DFT results

Within r2SCAN meta-GGA, monoclinic BaBiO₃ (C2/m) (at 6 GPa) is found to have a calculated smallest direct gap of 1.328 eV.